Task: estimate the TM result for TiMoCo<sub>3</sub>Pt<sub>3</sub> [P-4m2].
Answer: net moment 0.43 μB/atom

Q: What does EAM (force field) give for Pt<sub>4</sub>NiCu<sub>5</sub> [C2/m]?
A: The lowest optical phonon at the zone centre (negative if imaginary) is 54.41 cm⁻¹.